Computed values

Task: estimate the HSE06 on r²SCAN geometries result for an O atom (bonded to 2 In and 2 Zn; 3.43 Å from the defect) at interstitial H (charge -1; as H on metal; nearest metals Ga at 1.6 Å, Zn at 1.8 Å, Ga at 2.9 Å, In at 3.0 Å and Ga at 3.2 Å) in InGaZnO₄ (amorphous) (remark: such values missed their lab check; a learned potential made the glass; usually not the lowest form at this charge).
Answer: quadrupole coupling C_Q of ¹⁷O -3.61 MHz